hexagonal niobium(IV) selenide (space group P-6m2)
functional: GFN1-xTB (tight binding)
density of states within about 0.4 eV of the Fermi level: 1.120 states/eV per atom

trigonal GaSnNaF6 (space group P312), neutral native F interstitial, supercell of 27 atoms
functional: r²SCAN
net spin moment of the cell: 1 μB
largest spin moment on one atom: 0.228 μB

monoclinic Cu2RbFrTe2 (space group Cm), Ag-on-Cu substitution (site 1 of 2), 1 out of 12
functional: r²SCAN
calculated widest gap near the Fermi level: 0.713 eV
calculated gap between filled and empty levels: 0.713 eV

tetragonal CdMg2N2(110) (space group I4/mmm), 4.4 Å thin film
functional: HSE
calculated band gap: 1.48 eV

hexagonal Al3PdY3Si2 (space group P-62m)
functional: HSE
remark: doubtful: it includes the strain energy of another functional's geometry
formation energy: -0.91 eV/atom

tetragonal In5AgS4Se4 (space group P-42m), Al-on-In substitution (next to 2 S and 2 Se), 1 out of 10
functional: r2SCAN+D3(BJ)-ATM
substitution energy: -0.92 eV

rhombohedral ordered ZnS0.25Te0.75 (space group R3m), neutral vacancy on the S sublattice, supercell of 32 atoms
functional: r²SCAN
mean outward shift of the defect site's first shell of neighbours: 0.044 Å
largest shift of a host atom: 0.731 Å

MgBi2 (space group C2/m)
functional: OFR2
remark: doubtful: it includes the strain energy of another functional's geometry
formation energy: -0.03 eV/atom

tetragonal Mo4Ta5Hf (space group P4/mmm)
functional: GGA-PBEsol
bulk modulus: 211 GPa

NbI5 (space group P21/c)
functional: HLE17
calculated widest gap near the Fermi level: 0.883 eV
calculated gap between filled and empty levels: 0.883 eV
measured: NbI5 (phase not stated): band gap = 1.0 eV

orthorhombic NiFe4Mn (space group Amm2)
functional: GGA-PBEsol
density of states within about 0.2 eV of the Fermi level: 1.418 states/eV per atom
spin polarisation near the Fermi level: 0.73 %
shear modulus (Hill average): 77.43 GPa
Young's modulus (Hill average): 198.2 GPa
largest spin moment on one atom: 2.488 μB
Poisson's ratio (Hill average): 0.280

fergusonite dysprosium orthoniobate(010), 5.5 Å thin film
functional: mBEEF
largest spin moment on one atom: 4.639 μB